Computed values

Compound, System, Method, Remark, Molecular adsorption energy (negative if bound) [eV]
amorphous SiO2 with 4.1 OH per nm², "HfI4 adsorbed on a full inhibitor layer of bis(dimethylamino)dimethylsilane (bound by SiMe2(NMe2)2 + H* → SiC4H12N* + C2H7N; 2.1 per nm²), less one molecule per cell,, 1.45 nm² cell", r²SCAN+rVV10, not checked against measurements; one patch of a glass that a learned potential made; the reference layer relaxed to a lower form; the slab has a lower form, -0.82